Calculated properties

Compound	Symmetry	Case	Theory	Remark	Result
adsorbate-free Si(001)-(2x1)	-	band of the scissor of SiH2 bonded to two Si (mixed with the scissor of SiH2 bonded to Si; one mode per cell) at the reacting site after the step Si2H6(g) → Si2H5* + H* (at the two atoms of one dimer (bare Si and bare Si)), 2.4 nm² surface cell	r2SCAN+rVV10	not checked against measurements; this method's intensities are noisy on Si and Ge, and weak ones by twofold or more; the product may have lower forms	infrared intensity I⊥ (per cell, field perpendicular to the surface plane) 47 km/mol
gas-phase dissociative ionization e⁻ + Ru(chd)(CO) → Ru(CO) + chd⁺ + 2 e⁻	-	chd: 1,3-cyclohexadiene	r2SCAN-D4//ωB97X-D3(BJ)	not checked against measurements	thermodynamic threshold (T = 0 K) 10.43 eV
pair of neutral Ca and Pb atoms in vacuum	-	lowest-lying state found, unrestricted orbitals	scalar-relativistic Hartree-Fock	unlike r2SCAN's	net number of unpaired spins at a separation of 0.6 Å 4; net number of unpaired spins at a separation of 1.5 Å 2; net number of unpaired spins at a separation of 1.6 Å 2; net number of unpaired spins at a separation of 1.8 Å 2
dissociation of CrOCl⁻ into CrO⁻ and Cl in the gas phase	-	-	ωB97M-V//ωB97X-D3(BJ)	not checked against measurements; a ground state's spin is unsure	E_diss at 0 K 5.13 eV
(110) facet of CsCl-type RuSi, Ru/Si-terminated, with adsorbed NH	-	supercell area of 0.97 nm²	rev-vdW-DF2	not checked against measurements; the surface itself rearranges; lies above a mixture of thinner and denser layers in rev-vdW-DF2	E_f per adsorbate at 9.3 nm⁻² (average, referenced to NH3(g) and H2(g)) 0.01 eV; E_f per adsorbate at 13.4 nm⁻² (average, referenced to NH3(g) and H2(g)) 0.15 eV
SiO2	P3121	α-quartz structure, in hydrostatic tension	r2SCAN meta-GGA	the structure may change to another form before the highest stress	dilatation (V − V0)/V0 at mean linear strain εm = 4% 12.5 %; dilatation (V − V0)/V0 at mean linear strain εm = 4.2% 13.3 %; dilatation (V − V0)/V0 at mean linear strain εm = 4.5% 14.1 %; dilatation (V − V0)/V0 at mean linear strain εm = 5% 15.8 %; dilatation (V − V0)/V0 at mean linear strain εm = 6% 19.1 %; dilatation (V − V0)/V0 at mean linear strain εm = 8% 26.0 %
CF3COOH adsorbed on W(110), with half a layer of O in threefold hollows (2×1)	-	coverage 0.88 per nm², intact	r2SCAN+rVV10	-	net atoms-in-molecules (Bader) charge on the adsorbate -1.02 e; adsorption-induced work function change 0.20 eV
amorphous InGaZnO4	-	O atom (of a hydroxyl; neighbours Ga at 1.86 Å (which has 4 O), Zn at 2.04 Å (4 O), Zn at 2.48 Å (5 O); H at 0.985 Å; 0.99 Å from the defect) at interstitial H (charge +1; as a hydroxyl; nearest metals Zn at 2.3 Å, Ga at 2.5 Å, Zn at 2.6 Å, Ga at 2.7 Å and Zn at 3.4 Å), 1 eV broadening, energies calibrated against the measured ZnO peak	r2SCAN with a full core hole	not checked against measurements; a learned potential made the glass	O K-edge absorption cross section at the 1st of 2 peaks 1.00 Mb; absolute height of the 2nd of 2 peaks in the oxygen K-edge absorption spectrum 1.53 Mb